Q: What does PET-OMat-S (machine-learned potential) give for La4Se3S3 (P-1) ((2,2) superlattice)?
A: The polycrystalline shear modulus in the Voigt-Reuss-Hill approximation is 23.34 GPa, the VRH-averaged elastic modulus E is 61.30 GPa, the Poisson's ratio from the Hill-averaged bulk and shear moduli is 0.313, the polycrystalline longitudinal sound velocity is 4.101 km s⁻¹, the transverse sound velocity v_t of the polycrystalline aggregate is 2.140 km s⁻¹ and the elastic Debye temperature θ_D is 232.2 K.

Task: estimate the SevenNet-l3i5 (machine-learned potential) result for In2SeS (P2/m) ((1,1) superlattice) (remark: doubtful: it relaxed to a cell whose proportions differ from the given one's by over 8%).
Answer: polycrystalline shear modulus in the Voigt-Reuss-Hill approximation 10.90 GPa, VRH-averaged elastic modulus E 27.14 GPa, maximum phonon frequency at Γ (simulation cell) 289.6 1/cm, Poisson's ratio from the Hill-averaged bulk and shear moduli 0.245, polycrystalline longitudinal sound velocity 2.546 km s⁻¹ and transverse sound velocity v_t of the polycrystalline aggregate 1.480 km s⁻¹

Q: What does MACE-MPA-0 (machine-learned potential) give for TiNi2SiGe (P4/mmm) ((2,2) superlattice)?
A: The polycrystalline shear modulus in the Voigt-Reuss-Hill approximation is 72.03 GPa, the VRH-averaged elastic modulus E is 189.9 GPa, the Poisson's ratio from the Hill-averaged bulk and shear moduli is 0.319, the polycrystalline longitudinal sound velocity is 6.457 km s⁻¹, the transverse sound velocity v_t of the polycrystalline aggregate is 3.332 km s⁻¹ and the elastic Debye temperature θ_D is 465.2 K.

Q: What does MACE-MPA-0 (machine-learned potential) give for Hf6MnInBi (P-6)?
A: The polycrystalline shear modulus in the Voigt-Reuss-Hill approximation is 45.96 GPa, the VRH-averaged elastic modulus E is 120.8 GPa, the elastic stiffness c11 is 169.5 GPa, the elastic stiffness c12 is 84.24 GPa, the elastic stiffness c13 is 90.07 GPa and the elastic stiffness c33 is 122.1 GPa.

Task: estimate the PET-OMat-S (machine-learned potential) result for intermetallic W2Rh4CuNi (P4/nmm) ((2,2) superlattice).
Answer: polycrystalline shear modulus in the Voigt-Reuss-Hill approximation 116.0 GPa, VRH-averaged elastic modulus E 303.0 GPa, Poisson's ratio from the Hill-averaged bulk and shear moduli 0.306, polycrystalline longitudinal sound velocity 5.529 km s⁻¹, transverse sound velocity v_t of the polycrystalline aggregate 2.925 km s⁻¹ and elastic Debye temperature θ_D 405.8 K

Q: What does MACE-MPA-0 (machine-learned potential) give for CeAgOS (P4/nmm)?
A: The polycrystalline shear modulus in the Voigt-Reuss-Hill approximation is 41.04 GPa, the VRH-averaged elastic modulus E is 104.8 GPa, the elastic stiffness c11 is 142.4 GPa, the elastic stiffness c12 is 52.60 GPa, the elastic stiffness c13 is 55.54 GPa and the elastic stiffness c33 is 99.40 GPa.

Q: What does PBEsol give for strontium calcium tin oxide (Sr3Ca3Sn2O) (P3m1) ((1,1) superlattice)?
A: The polycrystalline shear modulus in the Voigt-Reuss-Hill approximation is 22.48 GPa, the VRH-averaged elastic modulus E is 55.62 GPa, the maximum phonon frequency at Γ (simulation cell) is 279.4 1/cm, the Poisson's ratio from the Hill-averaged bulk and shear moduli is 0.237, the polycrystalline longitudinal sound velocity is 3.965 km s⁻¹ and the transverse sound velocity v_t of the polycrystalline aggregate is 2.328 km s⁻¹.

Q: What does SevenNet-l3i5 (machine-learned potential) give for intermetallic Ca3Zn (P4/mmm)?
A: The polycrystalline shear modulus in the Voigt-Reuss-Hill approximation is 11.55 GPa, the VRH-averaged elastic modulus E is 29.28 GPa, the elastic stiffness c11 is 38.44 GPa, the elastic stiffness c12 is 11.16 GPa, the elastic stiffness c13 is 14.17 GPa and the elastic stiffness c33 is 32.68 GPa.

Q: What does PET-OMat-S (machine-learned potential) give for BaSrFeRuO6 (F-43m) (1 + 1 superlattice) (remark: not the ground state)?
A: The polycrystalline shear modulus in the Voigt-Reuss-Hill approximation is 80.45 GPa, the VRH-averaged elastic modulus E is 204.2 GPa, the maximum phonon frequency at Γ (simulation cell) is 698.9 1/cm, the Poisson's ratio from the Hill-averaged bulk and shear moduli is 0.269, the polycrystalline longitudinal sound velocity is 6.422 km s⁻¹ and the transverse sound velocity v_t of the polycrystalline aggregate is 3.610 km s⁻¹.

Q: What does EAM (force field) give for intermetallic Zr4Co4NiPd (Pmmn) ((2,2) superlattice)?
A: The polycrystalline shear modulus in the Voigt-Reuss-Hill approximation is 31.68 GPa, the VRH-averaged elastic modulus E is 88.90 GPa, the Poisson's ratio from the Hill-averaged bulk and shear moduli is 0.403, the polycrystalline longitudinal sound velocity is 4.932 km s⁻¹, the transverse sound velocity v_t of the polycrystalline aggregate is 1.988 km s⁻¹ and the elastic Debye temperature θ_D is 266.8 K.

Task: estimate the PET-MAD-S 1.6 (machine-learned potential) result for intermetallic Sr2AgHgBi2 (P3m1) ((2,2) superlattice).
Answer: polycrystalline shear modulus in the Voigt-Reuss-Hill approximation 16.36 GPa, VRH-averaged elastic modulus E 42.56 GPa, Poisson's ratio from the Hill-averaged bulk and shear moduli 0.301, polycrystalline longitudinal sound velocity 2.688 km s⁻¹, transverse sound velocity v_t of the polycrystalline aggregate 1.435 km s⁻¹ and elastic Debye temperature θ_D 151.3 K

Task: estimate the MACE-MPA-0 (machine-learned potential) result for Pb3SnSe2Te2 (Cm).
Answer: polycrystalline shear modulus in the Voigt-Reuss-Hill approximation 16.74 GPa, VRH-averaged elastic modulus E 43.40 GPa, Poisson's ratio from the Hill-averaged bulk and shear moduli 0.297, polycrystalline longitudinal sound velocity 2.793 km s⁻¹, transverse sound velocity v_t of the polycrystalline aggregate 1.502 km s⁻¹ and elastic Debye temperature θ_D 156.8 K

Experiment gives Sn (body-centred tetragonal, I41/amd) a Young's modulus of 55 GPa. Experiment gives Sn (tetragonal, I41/amd) a shear modulus of 20.38 GPa (polycrystal).
Task: estimate the PET-OMat-S (machine-learned potential) result for bct tin (I4/mmm) (remark: doubtful: it relaxed to a cell whose proportions differ from the given one's by over 8%).
Answer: polycrystalline shear modulus in the Voigt-Reuss-Hill approximation 7.30 GPa, VRH-averaged elastic modulus E 20.87 GPa, elastic stiffness c11 56.40 GPa, elastic stiffness c12 51.01 GPa, elastic stiffness c13 31.81 GPa and elastic stiffness c33 107.4 GPa

Task: estimate the SevenNet-l3i5 (machine-learned potential) result for platinum indium gallium silicide (Pt2InGaSi2) (P21/m) ((2,2) superlattice).
Answer: polycrystalline shear modulus in the Voigt-Reuss-Hill approximation 12.16 GPa, VRH-averaged elastic modulus E 35.07 GPa, Poisson's ratio from the Hill-averaged bulk and shear moduli 0.442, polycrystalline longitudinal sound velocity 3.497 km s⁻¹, transverse sound velocity v_t of the polycrystalline aggregate 1.127 km s⁻¹ and elastic Debye temperature θ_D 145.1 K

Q: What does PET-OMAD-S (machine-learned potential) give for Y2ZnAl (P4/mmm)?
A: The polycrystalline shear modulus in the Voigt-Reuss-Hill approximation is 34.50 GPa, the VRH-averaged elastic modulus E is 86.85 GPa, the elastic stiffness c11 is 83.77 GPa, the elastic stiffness c12 is 45.69 GPa, the elastic stiffness c13 is 49.64 GPa and the elastic stiffness c33 is 82.64 GPa.

Task: estimate the MACE-MPA-0+D3(BJ) (machine-learned potential) result for CsGdSe2 (R-3m).
Answer: polycrystalline shear modulus in the Voigt-Reuss-Hill approximation 23.03 GPa, VRH-averaged elastic modulus E 56.97 GPa, elastic stiffness c11 68.12 GPa, elastic stiffness c12 16.98 GPa, elastic stiffness c13 21.87 GPa and elastic stiffness c33 67.37 GPa

Q: What does EAM (force field) give for intermetallic ZrTiTa2Co2 (Cmme) ((2,2) superlattice)?
A: The polycrystalline shear modulus in the Voigt-Reuss-Hill approximation is 38.48 GPa, the VRH-averaged elastic modulus E is 106.3 GPa, the Poisson's ratio from the Hill-averaged bulk and shear moduli is 0.381, the polycrystalline longitudinal sound velocity is 4.368 km s⁻¹, the transverse sound velocity v_t of the polycrystalline aggregate is 1.912 km s⁻¹ and the elastic Debye temperature θ_D is 253.7 K.

Task: estimate the EAM (force field) result for intermetallic FePdNi4 (P-3m1) ((1,1) superlattice).
Answer: polycrystalline shear modulus in the Voigt-Reuss-Hill approximation 58.59 GPa, VRH-averaged elastic modulus E 155.8 GPa, elastic stiffness c11 256.4 GPa, elastic stiffness c12 112.6 GPa, elastic stiffness c13 89.13 GPa and elastic stiffness c33 273.7 GPa

Task: estimate the MACE-MPA-0 (machine-learned potential) result for Sc2Os3Co (R-3m).
Answer: polycrystalline shear modulus in the Voigt-Reuss-Hill approximation 85.89 GPa, VRH-averaged elastic modulus E 228.0 GPa, elastic stiffness c11 372.6 GPa, elastic stiffness c12 200.4 GPa, elastic stiffness c13 132.9 GPa and elastic stiffness c33 320.6 GPa

Task: estimate the PET-MAD-S 1.6 (machine-learned potential) result for intermetallic VRu2Zn (P4/mmm).
Answer: polycrystalline shear modulus in the Voigt-Reuss-Hill approximation 80.88 GPa, VRH-averaged elastic modulus E 213.0 GPa, elastic stiffness c11 338.6 GPa, elastic stiffness c12 155.9 GPa, elastic stiffness c13 128.0 GPa and elastic stiffness c33 265.5 GPa

Q: What does PET-OMat-S (machine-learned potential) give for intermetallic SrEu2Bi2 (P-3m1)?
A: The polycrystalline shear modulus in the Voigt-Reuss-Hill approximation is 13.58 GPa, the VRH-averaged elastic modulus E is 35.24 GPa, the elastic stiffness c11 is 50.38 GPa, the elastic stiffness c12 is 22.42 GPa, the elastic stiffness c13 is 20.79 GPa and the elastic stiffness c33 is 36.15 GPa.

Q: What does MACE-MPA-0 (machine-learned potential) give for Hf4WRu (P4/mmm)?
A: The polycrystalline shear modulus in the Voigt-Reuss-Hill approximation is 41.87 GPa, the VRH-averaged elastic modulus E is 114.0 GPa, the elastic stiffness c11 is 206.6 GPa, the elastic stiffness c12 is 113.9 GPa, the elastic stiffness c13 is 104.4 GPa and the elastic stiffness c33 is 178.1 GPa.

Task: estimate the PET-OMat-S (machine-learned potential) result for intermetallic RuPt4Au (Amm2).
Answer: polycrystalline shear modulus in the Voigt-Reuss-Hill approximation 48.13 GPa, VRH-averaged elastic modulus E 134.6 GPa, maximum phonon frequency at Γ (simulation cell) 172.5 1/cm, Poisson's ratio from the Hill-averaged bulk and shear moduli 0.399, polycrystalline longitudinal sound velocity 3.878 km s⁻¹ and transverse sound velocity v_t of the polycrystalline aggregate 1.593 km s⁻¹

Q: What does EAM (force field) give for intermetallic Ti6NiPt (F4132) ((2,2) superlattice)?
A: The polycrystalline shear modulus in the Voigt-Reuss-Hill approximation is 28.71 GPa, the VRH-averaged elastic modulus E is 79.71 GPa, the Poisson's ratio from the Hill-averaged bulk and shear moduli is 0.388, the polycrystalline longitudinal sound velocity is 4.830 km s⁻¹, the transverse sound velocity v_t of the polycrystalline aggregate is 2.064 km s⁻¹ and the elastic Debye temperature θ_D is 271.9 K.

Q: What does PET-OMat-S (machine-learned potential) give for intermetallic GdYRu2Pd2 (Imm2) ((1,1) superlattice)?
A: The polycrystalline shear modulus in the Voigt-Reuss-Hill approximation is 51.94 GPa, the VRH-averaged elastic modulus E is 138.3 GPa, the maximum phonon frequency at Γ (simulation cell) is 246.5 1/cm, the Poisson's ratio from the Hill-averaged bulk and shear moduli is 0.332, the polycrystalline longitudinal sound velocity is 4.569 km s⁻¹ and the transverse sound velocity v_t of the polycrystalline aggregate is 2.292 km s⁻¹.

Task: estimate the SevenNet-0 (machine-learned potential) result for Mo2W2Ir2PtAg (Pm) ((2,2) superlattice).
Answer: polycrystalline shear modulus in the Voigt-Reuss-Hill approximation 52.20 GPa, VRH-averaged elastic modulus E 148.2 GPa, Poisson's ratio from the Hill-averaged bulk and shear moduli 0.420, polycrystalline longitudinal sound velocity 4.756 km s⁻¹, transverse sound velocity v_t of the polycrystalline aggregate 1.770 km s⁻¹ and elastic Debye temperature θ_D 239.7 K

Q: What does PET-OMAD-S (machine-learned potential) give for In4AlBP2Bi4 (C222) ((1,1) superlattice)?
A: The polycrystalline shear modulus in the Voigt-Reuss-Hill approximation is 19.12 GPa, the VRH-averaged elastic modulus E is 50.73 GPa, the Poisson's ratio from the Hill-averaged bulk and shear moduli is 0.327, the polycrystalline longitudinal sound velocity is 3.355 km s⁻¹, the transverse sound velocity v_t of the polycrystalline aggregate is 1.702 km s⁻¹ and the elastic Debye temperature θ_D is 184.3 K.

Q: What does MACE-MPA-0 (machine-learned potential) give for intermetallic Cr3Co (Pm-3n)?
A: The polycrystalline shear modulus in the Voigt-Reuss-Hill approximation is 83.81 GPa, the VRH-averaged elastic modulus E is 212.7 GPa, the elastic stiffness c11 is 282.5 GPa, the elastic stiffness c12 is 88.50 GPa, the elastic stiffness c44 is 76.01 GPa and the maximum phonon frequency at Γ (simulation cell) is 182.7 1/cm.

Q: What does PET-OMat-S (machine-learned potential) give for intermetallic NbIrNi4 (F-43m)?
A: The polycrystalline shear modulus in the Voigt-Reuss-Hill approximation is 114.3 GPa, the VRH-averaged elastic modulus E is 295.2 GPa, the elastic stiffness c11 is 383.1 GPa, the elastic stiffness c12 is 162.9 GPa, the elastic stiffness c44 is 117.2 GPa and the Poisson's ratio from the Hill-averaged bulk and shear moduli is 0.292.

Task: estimate the PET-OMat-S (machine-learned potential) result for intermetallic WNi3 (P4/mmm).
Answer: polycrystalline shear modulus in the Voigt-Reuss-Hill approximation 83.36 GPa, VRH-averaged elastic modulus E 221.1 GPa, elastic stiffness c11 342.6 GPa, elastic stiffness c12 129.0 GPa, elastic stiffness c13 178.2 GPa and elastic stiffness c33 258.1 GPa

Task: estimate the PET-OMat-S (machine-learned potential) result for lanthanum yttrium carbide (LaYC4) (P4/nmm) ((2,2) superlattice).
Answer: polycrystalline shear modulus in the Voigt-Reuss-Hill approximation 27.51 GPa, VRH-averaged elastic modulus E 75.55 GPa and Poisson's ratio from the Hill-averaged bulk and shear moduli 0.373

Task: estimate the PET-OMAD-S (machine-learned potential) result for intermetallic Ta2NbW3 (R-3m).
Answer: polycrystalline shear modulus in the Voigt-Reuss-Hill approximation 85.01 GPa, VRH-averaged elastic modulus E 227.7 GPa, elastic stiffness c11 368.9 GPa, elastic stiffness c12 187.4 GPa, elastic stiffness c13 168.6 GPa and elastic stiffness c33 344.2 GPa